First-principles data

[PET-OMat-S (machine-learned potential)] Ba₃SrRhAu [Pmm2] (remark: doubtful: the cell and its end members may not have kept one structure): energy relative to the composition-weighted average of Sr₄RhAu and Ba₄RhAu in their P4/mmm forms = -0.900 meV atom⁻¹
[PET-OMat-S (machine-learned potential)] BaSr3RhAu [Pmm2] (remark: doubtful: the cell and its end members may not have kept one structure): energy relative to the composition-weighted average of Sr₄RhAu and Ba₄RhAu in their P4/mmm forms = -0.282 meV atom⁻¹